Simulation summary

Compound & Symmetry & Theory & Result \\
\hline
CaLaAgGa & F-43m & HSEsol & single-crystal elastic constant C44 35.31 GPa; Poisson's ratio νH in the Hill approximation 0.292; polycrystalline longitudinal sound velocity 3.847 km s⁻¹; aggregate shear-wave velocity VS 2.085 km s⁻¹; elastic Debye temperature θD 235.1 K \\
IrAl2 & P-62m & MACE-MPA-0 (machine-learned potential) & single-crystal elastic constant C44 71.08 GPa; Poisson's ratio νH in the Hill approximation 0.305; polycrystalline longitudinal sound velocity 5.606 km s⁻¹; aggregate shear-wave velocity VS 2.966 km s⁻¹; elastic Debye temperature θD 403.6 K \\
Ba2CuIn & Fm-3m & PBEsol & single-crystal elastic constant C44 16.02 GPa; Poisson's ratio νH in the Hill approximation 0.323; polycrystalline longitudinal sound velocity 2.688 km s⁻¹; aggregate shear-wave velocity VS 1.375 km s⁻¹; elastic Debye temperature θD 143.1 K \\
Nb2Ta2CN3 & P3m1 & PET-MAD-S 1.6 (machine-learned potential) & single-crystal elastic constant C44 196.8 GPa; Poisson's ratio νH in the Hill approximation 0.209; polycrystalline longitudinal sound velocity 6.798 km s⁻¹; aggregate shear-wave velocity VS 4.125 km s⁻¹; elastic Debye temperature θD 609.0 K \\
YPdGa6 & P4/mmm & PBEsol & single-crystal elastic constant C44 24.55 GPa; Poisson's ratio νH in the Hill approximation 0.428; polycrystalline longitudinal sound velocity 3.890 km s⁻¹; aggregate shear-wave velocity VS 1.382 km s⁻¹; elastic Debye temperature θD 178.3 K \\
ZrTi2Ru & P4mm & PET-OMAD-S (machine-learned potential) & single-crystal elastic constant C44 55.33 GPa; Poisson's ratio νH in the Hill approximation 0.320; polycrystalline longitudinal sound velocity 5.239 km s⁻¹; aggregate shear-wave velocity VS 2.697 km s⁻¹; elastic Debye temperature θD 351.8 K \\
B5PAs3Sb & R3m & PET-OMat-S (machine-learned potential) & single-crystal elastic constant C44 101.5 GPa; Poisson's ratio νH in the Hill approximation 0.159; empirically estimated Vickers hardness 16.57 GPa; polycrystalline longitudinal sound velocity 7.373 km s⁻¹; aggregate shear-wave velocity VS 4.696 km s⁻¹; elastic Debye temperature θD 631.7 K \\
Ta6CN2 & P-31m & SevenNet-0 (machine-learned potential) & single-crystal elastic constant C44 82.70 GPa; Poisson's ratio νH in the Hill approximation 0.368; polycrystalline longitudinal sound velocity 5.017 km s⁻¹; aggregate shear-wave velocity VS 2.295 km s⁻¹; elastic Debye temperature θD 321.4 K \\